Computed values

With PBEsol (partly with r2SCAN force constants) + T-matrix and Boltzmann transport, we obtain for antimony incorporated on the aluminum sublattice (Sb_{Al}) in zinc-blende AlP (neutral, 1e20 defects/cm³) (remark: the same calculation in r2SCAN missed its lab check; from a small supercell, whose images affect the defect strongly; the force constants are rough) a mean phonon-defect scattering rate (1 THz) of 10 ns⁻¹, a mean phonon-defect scattering rate (1.5 THz) of 850 ns⁻¹, a mean phonon-defect scattering rate (2 THz) of 81 ns⁻¹, a mean phonon-defect scattering rate (3 THz) of 150 ns⁻¹, a mean phonon-defect scattering rate (4 THz) of 89 ns⁻¹ and a mean phonon-defect scattering rate (6 THz) of 67 ns⁻¹. Calculations on the recoil ejection of SiCl from the surface of pristine Si(100) in the p(2×2) buckled-dimer reconstruction after an uptake of 3.4 HCl nm⁻² (kick along the outward normal to the group SiCl as a whole, which has 3 Si-Si bonds to the surface and whose Si lies 1.95 Å below the highest atom, 1.18 nm² cell at 0 K) with PBEsol on r2SCAN geometries (remark: the same calculation in r2SCAN missed its lab check on differences between elements' cohesive energies) yield a frozen-atom removal energy (to take neutral SiCl far away with every atom frozen) of 6.25 eV. Calculations on the reaction C (second layer) + Si (top layer) → C (top layer) + Si (second layer) (direct exchange between the top two layers; the two bonded atoms swap places directly, with no adatom or vacancy to help) on clean Si(001)-2×1 (2.36 nm² cell) with rev-vdW-DF2//r2SCAN+rVV10 (remark: not checked against measurements; a bare dimer is flat rather than buckled in some state; a structure isn't fully relaxed; its electronic state is in doubt) yield an activation barrier (from an intermediate) of 1.75 eV, a reverse barrier (from an intermediate) of 2.13 eV and an overall barrier (largest rise from any state to a later one) of 1.79 eV. With ωB97M-V//ωB97X-D3(BJ), we obtain for gaseous IrCl3(NH2) (name: amidotrichloroiridium) a change in the cation's energy on relaxing from the neutral's geometry of -0.91 eV. With ωB97M-V//ωB97X-D3(BJ), we obtain for the gas-phase DI channel e⁻ + SiF4(NH3) → 2e⁻ + SiF3(NH3)⁺ + F (remark: not checked against measurements) a thermochemical threshold energy at 0 K of 12.31 eV. Calculations on a freestanding ZrO2 membrane with (011) faces and 8 cation layers, derived from the monoclinic P21/c polymorph (with 1 × (3 O replaced by 2 N) on each face per 38 Å² cell) with r2SCAN+rVV10 (remark: not checked against measurements) yield a mean bond length of N bound to 4 cations (inside the film) of 2.12 Å and a mean Bader charge of N bound to 4 cations (inside the film) of -1.64 e. With PBEsol, we obtain for polar orthorhombic (Pca21) HfO2 with In on 6.25% of the cation sites and Nb on 6.25% of the cation sites (stress-free, one quasi-random Hf28In2Nb2O64 cell, uniform polarization reversal with the polar and spacer layers swapping roles) (remark: the same calculation in r2SCAN+rVV10 missed its lab check; real films switch at far lower fields) an intrinsic coercive field from the path's steepest slope (forward) of 14.0 MV/cm and an intrinsic coercive field from the path's steepest slope (backward) of 14.1 MV/cm. With LDA, we obtain for polar orthorhombic (Pca21) Hf0.5Zr0.5O2 ((111) film at -3% biaxial strain, one quasi-random Hf16Zr16O64 cell, uniform polarization reversal with the polar and spacer layers swapping roles) (remark: the same calculation in r2SCAN+rVV10 missed its lab check; real films switch at far lower fields) an intrinsic coercive field from the path's steepest slope (forward) of 9.6 MV/cm and an intrinsic coercive field from the path's steepest slope (backward) of 9.2 MV/cm. Calculations on C2H4* → 2 CH2* on Co/Si-terminated CoSi(100) with harmonic transition-state theory on r2SCAN+rVV10//rev-vdW-DF2 (remark: the same calculation in rev-vdW-DF2 missed its lab check on barriers; the slab's lower magnetic state isn't used) yield a log10 of the forward rate constant in s⁻¹ (200 °C) of 1.3, a log10 of the forward rate constant in s⁻¹ (300 °C) of 3.2, a log10 of the forward rate constant in s⁻¹ (400 °C) of 4.6, a log10 of the backward rate constant in s⁻¹ (300 °C, per site at unit coverages) of 8.6 and a log10 of the reaction probability per collision from the gas (300 °C) of -0.8. With r2SCAN on r2SCAN+rVV10 geometries, we obtain for a C atom (bonded to 2 H, O and C) of intact adsorbed SiMe3(OEt) on hydroxylated monoclinic HfO2(-111), with 2.3 terminal OH and 2.3 bridging OH per nm² (coverage 0.76 per nm²) a Bader charge of C (ground state) of 0.48 e, a Bader charge of C (with the core hole, counting its charge) of -0.59 e and an adsorbate's gain of Bader electrons with the core hole (which overstates the charge transfer) of 0.11. Calculations on RuO2(a) → RuO(a) + O(a) on the Ru(0001) surface with a preadsorbed carbon density of 3.9 atoms/nm² (1.02 nm² cell) with r2SCAN+rVV10//rev-vdW-DF2 (remark: the same calculation in rev-vdW-DF2 missed its lab check on clean surfaces' barriers; the search may have missed a lower arrangement of the layer; the clean surface was searched harder than the layer) yield an energy of the transition state less that on the clean surface, both relative to the gas of 0.74 eV. With r2SCAN, we obtain for an O atom (bonded to 4 In; 3.95 Å from the defect) at interstitial H (charge +1; as a hydroxyl; nearest metals Zn at 2.3 Å, In at 2.6 Å, In at 2.7 Å, In at 2.8 Å and In at 2.8 Å) in amorphous In-Zn-O with In:Zn = 2:1 (remark: not checked against measurements; a learned potential made the glass; without the cell's charged background, about 0.2 eV higher per unit of positive charge; with the core hole its sign may differ) an initial-state O 1s binding-energy shift (relative to its element's mean in the defect-free film) of 0.34 eV and an initial-state O 1s binding-energy shift (relative to the same atom without the defect) of 0.23 eV. With r2SCAN, we obtain for N at the Ru(0001)/bcc Ta(110) coincidence interface (one solute atom per 0.76 nm², matched at 6:5 surface cells, rotated by 19.5°, Ta strained by 0.2% and -1.8%) (remark: this method missed its lab check; an idealized interface, with no sites tried inside the Ta; the conductor would break within itself first) a Rice-Wang change in the work of separation per solute atom (negative if embrittling) (solute on the Ru fracture surface) of 0.72 eV and a change in the work of separation per area (solute on the Ru fracture surface) of 0.15 J/m². Calculations on Fd-3m Ge with [Te_Ge] = 1.4×10²¹ cm⁻³ (3.12% of lattice sites) (periodic array of neutral dopants, at the undoped r2SCAN lattice, no spin-orbit coupling, conduction band edge taken at L) with TASK on r2SCAN geometries (remark: the same calculation in HSE06 missed its lab check; the sampled k-points may miss some valleys) yield a rise of the absorption edge (undoped host with as many electrons in jellium) of 0.830 eV, an optical effective mass (undoped host with as many electrons in jellium) of 0.234 m_e and a unscreened plasma energy (undoped host with as many electrons in jellium) of 4.01 eV. With r2SCAN+rVV10, we obtain for a gain peak (mostly the O-H stretch of hydrogen-bonded OH bonded to Ge) in the infrared difference spectrum (after less before, reacting groups only, field normal to the surface, 20 cm-1 line width) of the step O-H* + Hf(NMe2)4 → O-Hf(NMe2)3* + HNMe2 on (OH + H)/Ge(100)-(2×1) with one pair on every dimer and all pairs oriented alike along the row (1.3 nm² cell) (remark: the product may have lower forms) a harmonic wavenumber of 3128 cm-1. Calculations on tmm adsorbed on Si-terminated tetragonal MoSi2(112) (tmm: trimethylenemethane) with rev-vdW-DF2 (remark: this method missed its lab check) yield a formation energy (against CH4(g) and H2(g)) of 2.74 eV. Calculations on a single Ru adatom on the Mo(110) surface whose outermost layer is one-quarter Au with PBEsol (remark: the same calculation in r2SCAN+rVV10 missed its lab check on metal adatoms; the added element's arrangement is assumed) yield an adsorption energy from the free atom (negative if bound) of -7.081 eV. With B2GP-PLYP-D3(BJ)//ωB97X-D3(BJ), we obtain for the gas-phase dissociative ionization e⁻ + Si(OH)(OEt) → Si(OH) + OEt⁺ (rearranged) + 2 e⁻ (remark: not checked against measurements) a thermochemical threshold energy at 0 K of 11.09 eV. Calculations on the CH3C(C)O/Co(0001) adsorption system with rev-vdW-DF2 yield a shortest bond from adsorbate C to surface Co of 1.87 Å, a shortest bond from adsorbate O to surface Co of 1.95 Å, a longest C-C bond length within the adsorbate of 1.50 Å, a C-H bond length within the adsorbate of 1.10 Å and a C-O bond length within the adsorbate of 1.31 Å. With r2SCAN, we obtain for an O atom (bonded to 1 In, 2 Ga and 1 Zn; to 2 Ga and 1 Zn without the defect; 3.08 Å from the defect) at interstitial H (charge -1; as a hydroxyl; nearest metals Ga at 2.4 Å, Ga at 2.5 Å, Ga at 2.7 Å, In at 2.8 Å and Ga at 2.9 Å) in glassy InGaZnO4 (remark: not checked against measurements; a learned potential made the glass; it may ionize in a larger cell; metals trap two of the electrons, and in HSE06 such forms are almost never as stable as charge +1; without the cell's charged background, about 0.2 eV higher per unit of positive charge; with the core hole its sign may differ) an initial-state O 1s binding-energy shift (relative to its element's mean in the defect-free film) of 0.41 eV and an initial-state O 1s binding-energy shift (relative to the same atom without the defect) of -0.19 eV. With ωB97M-V//r2SCAN+rVV10 with a CCSD(T) cluster correction, we obtain for the etch step (*N)2Si(OH)2 + H2O(g) → (*N)Si(OH)3 + *NH (H2O breaking the Si-N back bond; once the site has reacted with 1 H2O; the site also has a dative bond to *NH2) on β-Si3N4(0001) with 6.0 NH2 and 6.0 NH per nm² (1.50 nm² cell) (remark: not checked against measurements) an adsorption energy before reaction (negative if bound) of -0.55 eV. Calculations on a lone Pt adatom on Pt(111) strained biaxially by −1.5% with RPBE (remark: the same calculation in r2SCAN+rVV10 missed its lab check on metal adatoms) yield an adsorption energy from the free atom (negative if bound) of -3.760 eV. With binary-encounter-Bethe (BEB) theory on Hartree-Fock orbitals with an ωB97M-V threshold, we obtain for gaseous TeMe2 (name: dimethyltellurium) (remark: not checked against measurements) a total electron-impact ionization cross section at 50 eV of 11.4 Å², a total electron-impact ionization cross section at 70 eV of 11.4 Å², a total electron-impact ionization cross section at 100 eV of 10.7 Å², a total electron-impact ionization cross section at 200 eV of 7.99 Å², a total electron-impact ionization cross section at 500 eV of 4.48 Å² and a total electron-impact ionization cross section at 1000 eV of 2.67 Å². Calculations on F on O's site in amorphous Ga-Zn oxide (Ga:Zn = 1:2) (at an O site originally bonded to Ga at 1.92 Å, Zn at 1.96 Å, Zn at 1.99 Å, Zn at 2.09 Å) with HSE06 (remark: a learned potential made the glass; not checked against measurements; one site in one model; includes a lasting rearrangement of the glass) yield a reaction energy of filling the O vacancy (negative if favourable) (from ½F2, charge 0 when empty and +1 when filled, Fermi level at the conduction band minimum) of -3.59 eV and a reaction energy of filling the O vacancy (negative if favourable) (from ½F2, charge +2 when empty and +1 when filled, Fermi level at the conduction band minimum) of -4.31 eV. Calculations on the wet-etch step in which HF in water breaks the Ge-Si bond of the SiGe cluster model GeH(SiH3)2-SiH3 (3 further explicit waters, etchant at 1 mol/L, direct path with no adduct) with ωB97M-V/SMD//B3LYP-D4 (remark: this method missed its lab check; ωB97M-V's barriers for Ge and SiGe are far above those from measured etch rates) yield a gas-phase electronic part of the Gibbs energy barrier at 25 °C of 168.5 kJ/mol, a continuum solvation part of the Gibbs energy barrier at 25 °C of -25.5 kJ/mol, a zero-point part of the Gibbs energy barrier at 25 °C of -6.1 kJ/mol, a thermal enthalpy part of the Gibbs energy barrier at 25 °C of 1.0 kJ/mol and an entropic (-TΔS) part of the Gibbs energy barrier at 25 °C of 49.2 kJ/mol. Calculations on the reaction Si-N + H2O → Si-OH + H-N of one molecule with one Si-N bond in SiBCN glass (H atomic fraction 8%, model stoichiometry Si28B24N54C8H10) (at one 1.72 Å bond picked as typical, with the attacked Si bonded to 3 N and 1 C, and the leaving N to 1 B and 2 Si at angles of 108° and 117° to the bond) with transition-state theory on r2SCAN+rVV10 (remark: not checked against measurements; the glass is a bond-switching model; other bonds change too; includes the molecule's move from another atom, where it may react more easily; the attacked bond doesn't fully break; no tunnelling or back reaction) yield a log10 of the prefactor in s⁻¹ (including the zero-point term, 25 °C) of 14.0, a log10 of the prefactor in s⁻¹ (including the zero-point term, 400 °C) of 13.5 and a log10 of the prefactor in s⁻¹ (including the zero-point term, 900 °C) of 13.4. With CCSD(T)//ωB97X-D3(BJ), we obtain for the gas-phase DI channel e⁻ + LaCl2Br → 2e⁻ + LaCl2⁺ + Br (remark: not checked against measurements) a thermochemical threshold energy at 0 K of 10.58 eV. Calculations on an In atom (bonded to 6 O; 3.43 Å from the defect) at interstitial H (charge +1; as a hydroxyl; nearest metals Ga at 2.4 Å, In at 2.4 Å, In at 2.7 Å, Zn at 2.8 Å and Zn at 3.0 Å) in amorphous In-Ga-Zn-O (In:Ga:Zn = 2:1:2) with LAK on r2SCAN geometries (remark: such values missed their lab check, which had only other elements; a learned potential made the glass) yield a quadrupole coupling C_Q of ¹¹⁵In of 214 MHz. Calculations on tungsten incorporated on the boron sublattice (W_{B}) in zinc-blende BP (F-43m, no. 216) (charge +1, 2 unpaired electrons, no free-carrier scattering) with HSE06 (partly with r2SCAN force constants) + T-matrix and Boltzmann transport (remark: the same calculation in r2SCAN missed its lab check on dopants that give free carriers; leaves out scattering by the defect's spin or reorientation; rough, as it's largely extrapolated to long waves; from a small supercell, whose images affect the defect strongly) yield a lattice thermal conductivity at 300 K (1e21 defects/cm³) of 27.4 W/(m K). Calculations on the transition state of the gas-phase ligand metathesis of RhCl(CO)2 with SiH2Cl2 yielding RhH(CO)2 and SiHCl3 (singlet path, step 2 of 2) with ωB97X-D3(BJ) yield a Si-Cl distance (bond that the reaction forms) of 2.16 Å and a Si-Cl Mayer bond order (bond that the reaction forms) of 0.85. With transition-state theory on rev-vdW-DF2//r2SCAN+rVV10, we obtain for the reaction O-H* + Ru(tmm)(CO)3 → O-Ru(CO)3(tmm·H)* (Ru(tmm)(CO)3 = tricarbonyl(trimethylenemethane)ruthenium) on amorphous MoO3 surface bearing 4.1 OH groups per square nanometer, a model of the native oxide on Mo metal (1.46 nm² cell, gas at 10 Pa) (remark: this method missed its lab check on sticking probabilities; one patch of a glass that a learned potential made; the product can fall back, so it assumes a further step that takes 1 s) a log10 of the net rate per site in s⁻¹, ignoring competing reactions (150 °C) of -2.6, a log10 of the net rate per site in s⁻¹, ignoring competing reactions (250 °C) of -3.9, a log10 of the net rate per site in s⁻¹, ignoring competing reactions (350 °C) of -5.4 and a log10 of the net rate per site in s⁻¹, ignoring competing reactions (450 °C) of -6.5. With scalar-relativistic r2SCAN, we obtain for a single gas-phase pair of neutral P and Pb atoms (lowest electronic state found, the interaction energy over the bare nuclei's repulsion) (remark: not checked against measurements; lacks spin-orbit coupling, which matters here) a screening function (1 Å apart) of 0.00827, a screening function (1.1 Å apart) of 0.00588, a screening function (1.2 Å apart) of 0.00421, a screening function (1.3 Å apart) of 0.00299, a screening function (1.4 Å apart) of 0.00208 and a screening function (1.5 Å apart) of 0.00140.